We ran vdW-DF2 on SiH3(NEt2) adsorbed on bare NiAl(110) (molecular adsorbate, areal density 1.08 nm⁻²) and found that its shortest bond from adsorbate Si to surface Ni is 2.34 Å.
When the Si(CH3)2 adsorbate on Ni(111) is calculated with rev-vdW-DF2, the shortest bond from adsorbate Si to surface Ni is 2.24 Å, the C-H bond length within the adsorbate is 1.10 Å and the C-Si bond length within the adsorbate is 1.89 Å.